Calculated properties

## alpha-PbO, under biaxial strain of -1.5% in the (001) plane
PET-OMat-S+D3(BJ) (machine-learned potential) results
lowest optical phonon frequency at Γ (imaginary shown as negative): 83.06 cm^-1